DFT results

Ni3Cu intermetallic (Pnma) was studied in r²SCAN, where its energy of formation equals 0.06 eV/atom.

C16H12O (P-1) was studied in r2SCAN+rVV10, where its energy of formation equals -0.03 eV/atom.

Within r2SCAN+rVV10, the rubidium bismuth uranium selenide Rb3Bi2USe6 (C2/m) is found to have an energy of formation of -1.16 eV/atom.

YZrAu4 (P4/mmm) was studied in r²SCAN, where its energy of formation equals -0.77 eV/atom.

the rhodium gallium sulfide Rh3Ga2S2 (R-3m) was studied in r²SCAN, where its energy of formation equals -0.53 eV/atom.

AuCSbY4 (Cmcm) was studied in r²SCAN, where its energy of formation equals -0.83 eV/atom.

Within r²SCAN, Au2InAl (P21/m) is found to have an energy of formation of -0.31 eV/atom.

Within r²SCAN, AcAlO8P2 (C2/m) is found to have an energy of formation of -3.08 eV/atom.

Within r2SCAN+U, the lithium copper fluoride LiCuF3 (Cc) is found to have an energy of formation of -2.39 eV/atom.

Ca(ClO4)2·4H2O (P-1) was studied in r2SCAN+rVV10, where its energy of formation equals -0.94 eV/atom. Measurements on it find a formation enthalpy of -465.8 kcal/mol for Ca(ClO4)2(H2O)4 (298 K).

Within r2SCAN+rVV10, C8H8INO4S (P-1) is found to have an energy of formation of -0.33 eV/atom.

BiNSr4Te (Cmcm) was studied in r2SCAN+rVV10, where its energy of formation equals -1.34 eV/atom.